Computed values

At the DD-PBE0 on HSE06 geometries level, the (N_As–V_As) defect complex in zincblende AsGa (charge 0, spin 1/2, about C1 symmetry, nucleus: As with 4 Ga at 2.43 to 2.56 Å, 2.56 Å from the atom with the most spin) (remark: this charge is never the stable one) shows an eQV_zz/h at the ⁷⁵As nucleus of 25.7 MHz and a Voronoi spin population of the atom of 0.069 electrons.